Calculated properties

Crystal  Symmetry  Functional  Calculated largest energy gap near the Fermi level [eV]  Calculated energy separation between the highest filled and lowest empty states [eV]
In4Al4As5Sb3  Cm  HSE06 hybrid DFT  0.713  0.713